At the r2SCAN+rVV10 level, Cu$_{2}$SnTaTe$_{5}$ (P1, no. 1) shows a heat of formation of -0.22 eV/atom. At the DFT (r2SCAN) level, Ti3Ag2Ge3 (C2/m) shows a heat of formation of -0.44 eV/atom. At the r2SCAN+rVV10 level, Ta$_{2}$NO$_{7}$ (P-1, no. 2) shows a heat of formation of -2.20 eV/atom. According to r2SCAN+rVV10, BiRuO5 (R-3c) has a heat of formation of -0.79 eV/atom.